According to HSE06-D3//r²SCAN+rVV10, 3-hexyne adsorbed on Si(100)-(2×1), with one OH and one H on each dimer, and every OH on the same side of the row (coverage 0.85 per nm², reacted: 2 of its C on 1 Si, inserted into a surface bond, and in the surface 1 Si-Si bond opened) (remark: not checked against measurements; other products may be lower) has a reactive adsorption energy from the gas (negative if exothermic) of -1.94 eV.